{"compound": "NbIr(101) (P4/mmm)/SrCaGe(001) (Pnma)", "method": "r²SCAN+rVV10", "remark": "this method failed a lab check: work of separation", "work of separation [J/m²]": 1.96}
{"compound": "NbIr(101) (P4/mmm)/gallium oxide (100) (C2/m)", "method": "r²SCAN+rVV10", "shortest distance across [Å]": 2.14, "interface dipole [eV]": 0.0680}